{"compound": "Al2 Ga2 O8 Si1", "space_group": "C2/m", "system": "neutral O vacancy (V_O) (next to 1 Al and 3 Ga), pure-element reservoirs, 39-atom supercell", "method": "optB88-vdW", "remark": "doubtful: it includes the strain energy of another functional's geometry", "energy of formation [eV]": 6.07}
{"compound": "B4 Ga1 N3 P2", "space_group": "R3m", "method": "GFN1-xTB (tight binding)", "calculated largest gap near EF [eV]": 0.791, "calculated energy gap between occupied and unoccupied states [eV]": 0.791}
{"compound": "Ga2 Rh1 Ru1", "space_group": "Fm-3m", "system": "(110)-oriented surface, film 8.5 angstroms in thickness", "method": "PBEsol", "electronic DOS in a window of about ±0.2 eV centered on the Fermi energy [states/eV per atom]": 0.595}
{"compound": "Mo1 N2 Nb1", "space_group": "P-6m2", "system": "Sb-for-Mo substitution (Sb_Mo), on 1 of 9 sublattice sites", "method": "PBEsol", "electronic DOS in a window of about ±0.4 eV centered on the Fermi energy [states/eV per atom]": 0.356}